Task: estimate the rev-vdW-DF2 result for the band of the symmetric Si-H stretch of SiH3 bonded to Si (one mode per cell) at the reacting site after the step Si2H6(g) → Si2H5* + H* (at an adatom and the nearest rest atom (bare Si and bare Si)) on clean Si(111)-2×2 with adatoms (1.5 nm² cell) (remark: the product may have lower forms).
Answer: harmonic vibrational wavenumber ν̃ 2117 cm^-1

Task: estimate the rev-vdW-DF2 result for the band of the skeletal bend at N bonded to two C and Hf (mixed with the skeletal bend at Hf bonded to five N; the lower in wavenumber of 2 such; one mode per cell) at the reacting site after the step N-H* + Hf(NEtMe)4 → N-Hf(NEtMe)3* + HNEtMe on NH2-functionalized (101) face of α-cristobalite SiO2 (4.9 groups/nm²) (1.6 nm² cell) (remark: such values missed their lab check in r2SCAN+rVV10; one of several forms of this termination; the product may have lower forms; less sure, as it couples to atoms that were held).
Answer: harmonic vibrational wavenumber ν̃ 336 cm^-1